{"formula": "Ag₂ScAlSe₄", "sg": "Pmn2₁, No. 31", "xc": "r²SCAN+rVV10", "principal EFG component Vzz at the Al site [×10²¹ V/m²]": 0.38, "EFG asymmetry parameter η at the Al site": 0.67, "size of the Al NMR quadrupolar coupling CQ [MHz]": 1.34, "highest Al NQR frequency [MHz]": 0.375}
{"formula": "LaSc₂Pt₂", "sg": "I4/mmm, No. 139", "xc": "r2SCAN meta-GGA", "principal EFG component Vzz at the La site [×10²¹ V/m²]": 6.51, "EFG asymmetry parameter η at the La site": 0.00, "size of the La NMR quadrupolar coupling CQ [MHz]": 32.4, "highest La NQR frequency [MHz]": 6.95, "principal EFG component Vzz at the Sc site [×10²¹ V/m²]": 1.57, "EFG asymmetry parameter η at the Sc site": 0.00}
{"formula": "RbMg4Sb2As", "sg": "P4/mmm", "xc": "r²SCAN+rVV10", "principal EFG component Vzz at the Rb site [×10²¹ V/m²]": -0.081, "EFG asymmetry parameter η at the Rb site": 0.00, "size of the Rb NMR quadrupolar coupling CQ [MHz]": 0.262, "highest Rb NQR frequency [MHz]": 0.131, "principal EFG component Vzz at the Mg site [×10²¹ V/m²]": -1.74, "EFG asymmetry parameter η at the Mg site": 0.28}
{"formula": "Sc2Pd8Au", "sg": "C2/m", "xc": "r2SCAN meta-GGA", "principal EFG component Vzz at the Sc site [×10²¹ V/m²]": 0.86, "EFG asymmetry parameter η at the Sc site": 0.39, "size of the Sc NMR quadrupolar coupling CQ [MHz]": 4.57, "highest Sc NQR frequency [MHz]": 0.963}